When an O atom (bonded to 3 Ga at 1.84 to 1.86 Å) in amorphous InGaZnO4 of low density (5.53 g/cm³) (defect-free, quenched sample 1) is calculated with DFT (r2SCAN) (remark: such values missed their lab check; a learned potential made the glass), the electric quadrupole coupling constant C_Q of the O-17 nucleus is 4.99 MHz and the ηQ is 0.22.